[r²SCAN+U] manganese(II) metaphosphate in C2/c, at 300 kelvin: frequency at 50% cumulative lattice thermal conductivity for 100 nm grains = 115 cm^-1, frequency at 90% cumulative lattice thermal conductivity for 100 nm grains = 514 cm^-1
[r2SCAN] ZnInGaS4 in I-4, at 600 kelvin: frequency at 50% cumulative lattice thermal conductivity for 100 nm grains = 50 cm^-1, frequency at 90% cumulative lattice thermal conductivity for 100 nm grains = 81 cm^-1
[r2SCAN] Zn3SeS2 in Cc, at 300 kelvin: frequency at 50% cumulative lattice thermal conductivity for 100 nm grains = 60 cm^-1, frequency at 90% cumulative lattice thermal conductivity for 100 nm grains = 131 cm^-1
[r2SCAN] La2CuTiS5 in Cmc2_1, at 600 kelvin: frequency at 50% cumulative lattice thermal conductivity for 100 nm grains = 49 cm^-1, frequency at 90% cumulative lattice thermal conductivity for 100 nm grains = 128 cm^-1
[r²SCAN+U] Fe(SeO4)F in P-1, at 300 kelvin: frequency at 50% cumulative lattice thermal conductivity for 100 nm grains = 69 cm^-1, frequency at 90% cumulative lattice thermal conductivity for 100 nm grains = 268 cm^-1
[r2SCAN] Pr2Mn2O3Se2 in I4/mmm, at 300 kelvin: frequency at 50% cumulative lattice thermal conductivity for 100 nm grains = 161 cm^-1, frequency at 90% cumulative lattice thermal conductivity for 100 nm grains = 415 cm^-1
[r2SCAN] Co5B16 in Pmma, at 600 kelvin: frequency at 50% cumulative lattice thermal conductivity for 100 nm grains = 132 cm^-1, frequency at 90% cumulative lattice thermal conductivity for 100 nm grains = 473 cm^-1
[r²SCAN+rVV10] ZnSnSbP in I2_12_12_1, at 600 kelvin: frequency at 50% cumulative lattice thermal conductivity for 100 nm grains = 49 cm^-1, frequency at 90% cumulative lattice thermal conductivity for 100 nm grains = 99 cm^-1
[r2SCAN] ScInIrO6 in P-31c, at 300 K: frequency at 50% cumulative lattice thermal conductivity for 100 nm grains = 80 cm^-1, frequency at 90% cumulative lattice thermal conductivity for 100 nm grains = 219 cm^-1
[r2SCAN] actinium oxychloride in P4/nmm, at 600 kelvin: frequency at 50% cumulative lattice thermal conductivity for 100 nm grains = 75 cm^-1, frequency at 90% cumulative lattice thermal conductivity for 100 nm grains = 351 cm^-1
[r2SCAN] LaAuSn in F-43m, at 600 kelvin: frequency at 50% cumulative lattice thermal conductivity for 100 nm grains = 39 cm^-1, frequency at 90% cumulative lattice thermal conductivity for 100 nm grains = 129 cm^-1
[r²SCAN+U] FeAlTiO5 in Cmc2_1, at 600 kelvin: frequency at 50% cumulative lattice thermal conductivity for 100 nm grains = 100 cm^-1, frequency at 90% cumulative lattice thermal conductivity for 100 nm grains = 314 cm^-1
[r²SCAN+rVV10] β-gallium(II) sulfide in P6_3/mmc, at 600 kelvin: frequency at 50% cumulative lattice thermal conductivity for 100 nm grains = 83 cm^-1, frequency at 90% cumulative lattice thermal conductivity for 100 nm grains = 139 cm^-1
[r²SCAN+U] Ca4Mn2O7 in Cmce, at 300 kelvin: frequency at 50% cumulative lattice thermal conductivity for 100 nm grains = 78 cm^-1, frequency at 90% cumulative lattice thermal conductivity for 100 nm grains = 396 cm^-1
[r²SCAN+U] ZnCoP2O7 in P21/c, at 600 K: frequency at 50% cumulative lattice thermal conductivity for 100 nm grains = 67 cm^-1, frequency at 90% cumulative lattice thermal conductivity for 100 nm grains = 329 cm^-1
[r2SCAN] MgTiN2 in Pnma, at 300 kelvin: frequency at 50% cumulative lattice thermal conductivity for 100 nm grains = 153 cm^-1, frequency at 90% cumulative lattice thermal conductivity for 100 nm grains = 331 cm^-1